First-principles data

Task: estimate the r2SCAN result for CsKPdCl$_{4}$ (space group Pmmm) (biaxial ε$_{∥}$ = +1.5%, (001) plane).
Answer: lowest optical phonon at the zone centre (negative if imaginary) 57.13 cm⁻¹, mean electronic relative permittivity 2.553 and long-wavelength refractive index (mean over directions) 1.598

Task: estimate the WC result for SrAg$_{2}$PbS$_{4}$ (space group I$\bar{4}$2m) (uniaxial strain ∥ [100]: +1.5%).
Answer: lowest optical phonon at the zone centre (negative if imaginary) 46.81 cm⁻¹

Q: What does r2SCAN give for Hf$_{3}$SiO$_{8}$ (space group P$\bar{4}$3m)?
A: The lowest optical phonon at the zone centre (negative if imaginary) is 84.87 cm⁻¹, the mean electronic relative permittivity is 4.409, the long-wavelength refractive index (mean over directions) is 2.100 and the birefringence (extraordinary less ordinary index) is 0.000.

Task: estimate the r2SCAN result for SiS$_{2}$ (space group Pna2$_{1}$) (biaxial ε$_{∥}$ = +0.75%, (001) plane).
Answer: lowest optical phonon at the zone centre (negative if imaginary) 94.44 cm⁻¹